crystal	space group	system	method	result
Ag2CaZn2	No. 139	-	vdW-DF3-opt1	density of states within about 0.2 eV of the Fermi level 0.446 states/eV per atom
Au4CuGa2Sr(10-10) slab	No. 166	d_slab = 6.3 Å	r2SCAN meta-GGA	density of states within about 0.2 eV of the Fermi level 0.397 states/eV per atom
Pd4Te	No. 43	-	mBEEF	density of states within about 0.2 eV of the Fermi level 0.630 states/eV per atom
MnFe3Co	Cm	(010) surface, 5.9 Å film	r2SCAN meta-GGA	density of states within about 0.2 eV of the Fermi level 0.774 states/eV per atom; spin polarisation near the Fermi level -64.42 %; largest spin moment on one atom 3.888 μB